With ωB97X-D3(BJ), we obtain for gaseous Hf(SiCl3)(NMe2)3⁺ (doublet, rearranged, cation of: tris(dimethylamido)(trichlorosilyl)hafnium) a charge on the Hf atom from Hirshfeld population analysis (HPA) of 0.59 e and an unpaired spin population on hafnium from Hirshfeld analysis of 0.00.